First-principles data

r²SCAN with HSE06 band edges run on Ag2Mo2O7 (disilver dimolybdate) (space group P-1), F_O defect, atomic position 2i: 0.17, 0.05, 0.67 (remark: further charges may be stable) finished: unpaired electrons (charge +1) = 0.00, unpaired electrons (charge 0) = 1
DFT-r2SCAN run on PtSnS (space group Pca21), (120) facet, outermost layer Pt, subsurface Sn2S2 finished: filled surface states above valence top = 0.18 eV, empty surface states below conduction bottom = 0.23 eV, tensile surface stress averaged over directions = 0.1 N/m